We ran SevenNet-0 (machine-learned potential) on Co5AlCu (I4mm, #107) and found that its elastic constant C44 is 70.80 GPa, its Poisson's ratio (Hill average) is 0.355, its longitudinal speed of sound in a polycrystal is 5.426 km/s, its transverse speed of sound in a polycrystal is 2.572 km/s and its elastic Debye temperature is 383.6 K.
We ran SevenNet-0 (machine-learned potential) on Sn2Zr2O (P4/mmm, #123) (remark: doubtful: the cell is unstable against strain in DFT) and found that its elastic constant C44 is 24.59 GPa, its Poisson's ratio (Hill average) is 0.330, its longitudinal speed of sound in a polycrystal is 4.367 km/s, its transverse speed of sound in a polycrystal is 2.198 km/s and its elastic Debye temperature is 274.1 K.
We ran r2SCAN meta-GGA on ZrRuOsAl (F-43m, #216) and found that its elastic constant C44 is 89.78 GPa, its Poisson's ratio (Hill average) is 0.317, its longitudinal speed of sound in a polycrystal is 5.552 km/s, its transverse speed of sound in a polycrystal is 2.877 km/s and its elastic Debye temperature is 384.8 K.
We ran Stillinger-Weber (force field) on Cd5ZnSe5Te (P3, #143) and found that its elastic constant C44 is 26.98 GPa, its Poisson's ratio (Hill average) is 0.272, its longitudinal speed of sound in a polycrystal is 4.034 km/s, its transverse speed of sound in a polycrystal is 2.257 km/s and its elastic Debye temperature is 247.1 K.
We ran DFT-LDA on LiZrIrSn (F-43m, #216) and found that its elastic constant C44 is 108.5 GPa, its Poisson's ratio (Hill average) is 0.284, its longitudinal speed of sound in a polycrystal is 5.054 km/s, its transverse speed of sound in a polycrystal is 2.775 km/s and its elastic Debye temperature is 364.8 K.
When SrCoSb (P6_3/mmc, #194) is calculated with DFT (PBEsol), the elastic constant C44 is 29.05 GPa, the Poisson's ratio (Hill average) is 0.314, the longitudinal speed of sound in a polycrystal is 4.053 km/s, the transverse speed of sound in a polycrystal is 2.109 km/s and the elastic Debye temperature is 242.6 K.
When W2CoPtNi2 (P4mm, #99) is calculated with PET-OMat-S (machine-learned potential), the elastic constant C44 is 135.2 GPa, the Poisson's ratio (Hill average) is 0.330, the longitudinal speed of sound in a polycrystal is 4.802 km/s, the transverse speed of sound in a polycrystal is 2.422 km/s and the elastic Debye temperature is 341.1 K.
We ran PET-OMat-S (machine-learned potential) on Hf3Zr3VBi2 (P-62m, #189) and found that its elastic constant C44 is 59.70 GPa, its Poisson's ratio (Hill average) is 0.304, its longitudinal speed of sound in a polycrystal is 3.821 km/s, its transverse speed of sound in a polycrystal is 2.026 km/s and its elastic Debye temperature is 238.2 K.